First-principles data

- Co in P63/mmc, C migration by the interstitial mechanism, ferromagnetic, at the highest saddle for diffusion in three dimensions, C next to 4 Co: RPBE lower vibrational energy ħω of C perpendicular to the migration path (host atoms fixed) 66 meV, upper local-mode energy ħω_⊥ of carbon transverse to the path (frozen host) 98 meV
- gas-phase protolysis Pt(CH3)2(NH2)Cp + NH3 → Pt(CH3)(NH2)2Cp + CH4: transition-state theory with Eckart tunneling on ωB97M-V//ωB97X-D3(BJ) (remark: this method missed its lab check on rates) log10 of the per-collision reaction probability at 100 °C in the high-pressure limit -28.8, log10 of the per-collision reaction probability at 200 °C in the high-pressure limit -23.9, log10 of the per-collision reaction probability at 300 °C in the high-pressure limit -20.6, log10 of the per-collision reaction probability at 400 °C in the high-pressure limit -18.2